DFT results

[MACE-MPA-0 (machine-learned potential)] Al4NiRu3 (Cmmm, No. 65): volume = 13 Å³ per atom
[PET-MAD-S 1.6 (machine-learned potential)] Sc2NaInSe4 (P2/m): shear modulus (Hill average) = 29.96 GPa, Young's modulus (Hill average) = 72.20 GPa, Poisson's ratio (Hill average) = 0.205, longitudinal speed of sound in a polycrystal = 4.177 km/s, transverse speed of sound in a polycrystal = 2.545 km/s, elastic Debye temperature = 288.6 K
[HSE06] Be2F5K (C2, No. 5), +1% [001] uniaxial strain: longest distance from F to its first shell of neighbours = 1.573 Å, mean transverse strain = -0.164 %
[PBEsol] Pd3C (P6322): volume = 13 Å³ per atom
[HSE12s+SOC] infinite-layer SrCuO2 (P4/mmm), at 8 GPa: density of states within about 0.2 eV of the Fermi level = 0.137 states/eV per atom
[PBEsol] AuCu4Y (F-43m, No. 216): lowest optical phonon at the zone centre (negative if imaginary) = 92.42 cm⁻¹
[rev-vdW-DF2] Bi2Sb2Sc2Te9 (Cm, No. 8): hole mass (harmonic mean over directions) = 0.227 m_e
[PET-OMat-S (machine-learned potential)] AlC2Cr2Ti (P6_3/mmc, No. 194), +3.38% shear, axes [11-20] and [0001]: energy relative to the unstrained cell = 5.010 meV/atom, shear stress = 4.367 GPa
[r²SCAN] PdS (P6_3/mmc, No. 194), +2% biaxial strain parallel to (0001): calculated band gap = 0.0 eV [experiment: PdS (P42/m): band gap 1.6 eV (approximate, n-type)]
[LDA] Au4CoCu5 (P3m1, No. 156) (remark: doubtful: it includes the strain energy of another functional's geometry): formation energy = 0.2 eV per atom
[MACE-MPA-0 (machine-learned potential)] Ge3NiS2Te2 (R-3m, No. 166): lowest optical phonon at the zone centre (negative if imaginary) = -70.20 cm⁻¹
[MACE-MPA-0 (machine-learned potential)] Ba2GaNbO6 (P4/mmm), -1.6% uniaxial strain along [100]: lowest optical phonon at the zone centre (negative if imaginary) = -101.6 cm⁻¹